First-principles data

crystal & theory & change in permanent dipole moment Δμ [D] \\
\hline
C_B(0,0) C_B(0,1) C_B(1,1) C_B(1,2) C_N(0,0) C_N(0,1) C_N(1,1) C_N(1,2) defect complex in hBN at strain ε = (+1%, +1%) & r2SCAN Berry phase and orbital centroids & 5.12 \\